Simulation summary

tetragonal ordered Ga$_{0.5}$Al$_{0.5}$Sb (P$\bar{4}$m2), Mg interstitial (Mg$_{\mathrm{i}}$), ordered phase of the alloy
functional: DD-RSH-CAM
nearest-neighbor Mg-Ga distance (charge state +2): 2.79 Å